compound, space group, method, result
Ba2La2MnO6, I4/mmm, PBEsol, theoretical density 6.464 g/cc; average distance from each atom to its closest neighbor 2.262 angstrom; unit cell dimension a 3.779 angstrom; c 25.31 angstrom; avg. NN distance at the La site (2 neighbors) 2.333 angstrom
GeIn2S2Te2, Imm2, r²SCAN, theoretical density 5.623 g/cc; average distance from each atom to its closest neighbor 2.593 angstrom; unit cell dimension a 5.561 angstrom; lattice parameter b 5.922 angstrom; c 11.15 angstrom; avg. NN distance at the In site (6 neighbors) 2.845 angstrom
In5AlSb6, P3m1, PBE, theoretical density 5.199 g/cc; average distance from each atom to its closest neighbor 2.826 angstrom; unit cell dimension a 4.646 angstrom; c 22.75 angstrom; avg. NN distance at the Sb site (4 neighbors) 2.845 angstrom
B6Sb, R-3m, PBE, theoretical density 4.260 g/cc; average distance from each atom to its closest neighbor 1.818 angstrom; unit cell dimension a 6.463 angstrom; c 12.07 angstrom; avg. NN distance at the Sb site (3 neighbors) 2.173 angstrom
NiTaO4, Cmmm, PBE, theoretical density 7.651 g/cc; average distance from each atom to its closest neighbor 1.965 angstrom; unit cell dimension a 6.436 angstrom; lattice parameter b 6.784 angstrom; c 3.018 angstrom; avg. NN distance at the Ni site (6 neighbors) 1.988 angstrom
Pb3SnC2 (lead tin carbide), P-3m1, r²SCAN, theoretical density 8.386 g/cc; average distance from each atom to its closest neighbor 2.114 angstrom; unit cell dimension a 6.903 angstrom; c 7.335 angstrom; avg. NN distance at the Pb site (2 neighbors) 2.446 angstrom
Zr4CBi4, I4/mmm, PBEsol, theoretical density 7.109 g/cc; average distance from each atom to its closest neighbor 2.681 angstrom; unit cell dimension a 4.576 angstrom; c 27.06 angstrom; average distance from the Bi site to its first coordination shell 3.080 angstrom
Y2GaCd2As (yttrium gallium cadmium arsenide), Amm2, PBE, theoretical density 6.618 g/cc; average distance from each atom to its closest neighbor 2.954 angstrom; unit cell dimension a 6.002 angstrom; lattice parameter b 4.995 angstrom; c 9.161 angstrom; avg. NN distance at the Cd site (10 neighbors) 3.221 angstrom